TaTi3C2N2 [P4/mmm] by PBEsol → E_form -1.37 eV atom⁻¹
tetragonal zinc titanium nitride (ZnTiN2) [No. 122] by WC → E_form -1.23 eV atom⁻¹
tetragonal WPtAl2 [No. 123] by RPA@r2SCAN (remark: doubtful: it includes the strain energy of another functional's geometry) → E_form -0.43 eV atom⁻¹
tetragonal Ba4SrTe5 [No. 139] by PET-OMat-S (machine-learned potential) → E_form -1.78 eV atom⁻¹
Ca3N2 [P63/mmc] by PBEsol → E_form -0.80 eV atom⁻¹; vs experimental value: Ca3N2 (Ia-3): formation enthalpy -434 kJ/mol
ScZrSnC [P63mc] by PBEsol → E_form -0.84 eV atom⁻¹
SrPbLaTaO6 [Cm] by PBEsol → E_form -2.75 eV atom⁻¹
monoclinic SrCu2SiSe2Te2 [No. 5] by HSE06 → E_form -0.72 eV atom⁻¹
cubic CaCdSi [No. 216] by PET-MAD-S 1.6+D3(BJ) (machine-learned potential) → E_form -0.36 eV atom⁻¹
rhombohedral ZrCdNAs [No. 166] by HSE06 (remark: doubtful: it includes the strain energy of another functional's geometry) → E_form -0.77 eV atom⁻¹
tetragonal MgLaMn2Al [No. 119] by HSE06 (remark: doubtful: it relaxed to a cell whose proportions differ from the given one's by over 8%) → E_form -0.02 eV atom⁻¹
tetragonal HfVAl2 [No. 123] by HSE06 → E_form -0.27 eV atom⁻¹
tetragonal TiMoCN [No. 119] by BLYP (remark: doubtful: it includes the strain energy of another functional's geometry) → E_form -0.68 eV atom⁻¹
tetragonal Ni2As [No. 129] by PET-OMat-S (machine-learned potential) → E_form -0.22 eV atom⁻¹
monoclinic Mo2SSe2Te [No. 6] by r2SCAN (remark: doubtful: it includes the strain energy of another functional's geometry) → E_form -0.68 eV atom⁻¹
orthorhombic Co6Zn3SnPb2 [No. 71] by r2SCAN → E_form 0.30 eV atom⁻¹
monoclinic Ti4S3O3 [No. 5] by BLYP (remark: doubtful: it includes the strain energy of another functional's geometry) → E_form -2.06 eV atom⁻¹
trigonal MgLaNi2Bi2 [No. 164] by r2SCAN → E_form -0.41 eV atom⁻¹
orthorhombic HfSnGe2O8 [No. 65] by r2SCAN → E_form -2.24 eV atom⁻¹
monoclinic Ag2Sb2Se3S3 [No. 8] by MACE-MPA-0 (machine-learned potential) → E_form -0.04 eV atom⁻¹
tetragonal AcAgOSe [No. 129] by MS2 → E_form -2.08 eV atom⁻¹
trigonal TaRe3S4Se4 [No. 156] by rVV10 → E_form -0.36 eV atom⁻¹
BaMgAg [P4/nmm] by HSE06 (remark: doubtful: it includes the strain energy of another functional's geometry) → E_form -0.19 eV atom⁻¹
orthorhombic Mg3ZnY2Si4 [No. 69] by LDA → E_form -0.36 eV atom⁻¹
NiPt3Al8 [Pm-3m] by LDA → E_form -0.80 eV atom⁻¹
In2Ga2P3Sb [Cmm2] by PBEsol → E_form -0.18 eV atom⁻¹
orthorhombic W3Pt6Co2Cu [No. 65] by SevenNet-l3i5 (machine-learned potential) → E_form -0.24 eV atom⁻¹
rhombohedral BaPdZnAl [No. 160] by LDA → E_form -0.48 eV atom⁻¹
monoclinic Li4TeSeS4 [No. 12] by SevenNet-l3i5 (machine-learned potential) (remark: doubtful: it relaxed to a cell whose proportions differ from the given one's by over 8%) → E_form -0.68 eV atom⁻¹
Na2MgZrTe4 [P2/m] by PBEsol → E_form -0.89 eV atom⁻¹
monoclinic W5Ti3 [No. 6] by LDA (remark: doubtful: it includes the strain energy of another functional's geometry) → E_form 0.06 eV atom⁻¹
monoclinic CaPt3ZnAl [No. 10] by r2SCAN+rVV10 → E_form -0.86 eV atom⁻¹